First-principles data

Crystal; Space group; Theory; Result
AlIr2Mg; P4/mmm, no. 123; r2SCAN; "states at Fermi level with spin-orbit coupling 0.29 per eV per atom; cohesive energy with spin-orbit coupling 5.24 eV/atom"
MgLa2Te4; I-42d, no. 122; r2SCAN+rVV10; distance to the next valence band 0.00 eV